Simulation summary

| formula | symmetry | system | method | result |
|---|---|---|---|---|
| MgSc2Sn2 | P4/mbm | - | r²SCAN+rVV10 | computed band gap 0.0 eV |
| Sc6Sn2N | Fm-3m, cubic | - | r²SCAN+D3(BJ)-ATM | formation energy -1.0 eV/atom |
| ordered GaP0.75Sb0.25 | Amm2, orthorhombic | bismuth-for-antimony substitution (Bi_Sb), 1-in-4 replacement | HSE06 hybrid DFT | computed widest gap near the Fermi level 0.629 eV; computed gap between filled and empty levels 0.629 eV |
| CoCu3Al4 | P4/mmm, tetragonal | - | DFT (PBEsol) | net magnetic moment 0.0 μB/atom |
| In3Bi3S8 | R-3m | Cd substituting for In (6-fold site), 1 in 6 | r2SCAN meta-GGA | substitution energy -0.5 eV |
| SrY2O4 | I41/amd | Na substituting for Sr, 1 in 4 | SCAN | net spin moment of the cell 1 μB; largest spin moment on one atom 0.095 μB |
| ScPdGa | P-62m, hexagonal | (10-10) facet, 12.6 Å thick | TASK | computed band gap 0.0 eV |
| Sr5TaSb3O15 | P3m1, trigonal | - | HSE06 hybrid DFT | computed band gap 2.9 eV |